Compound  Case  Method  Remark  Breaking O-C bond distance at the TS [angstrom]  Magnitude of the imaginary frequency at the transition state in the rigid-slab approximation [cm-1]  net QTAIM charge on the adsorbate in the transition state [e]  ΔE_ZPE‡ for the forward reaction [eV]
HCOOH* → CHOH* + O* on Ru(0001) precovered with 5.9 Cl/nm²  supercell area of 1.02 nm²  rev-vdW-DF2  -  1.77  263  -0.58  -0.04
HCOOH* → CHOH* + O* on Mo(321) precovered with 6.3 Br/nm²  supercell area of 1.11 nm²  rev-vdW-DF2  -  1.78  488  -1.22  -0.06
HCOOH* → CHOH* + O* on Ir(211) precovered with 12.8 F/nm²  supercell area of 1.09 nm²  rev-vdW-DF2  the layer rearranges into a higher form than its reference, and a lower one may exist; the barrier may be too low, as DFT didn't follow the whole path  2.03  112  -0.17  -0.04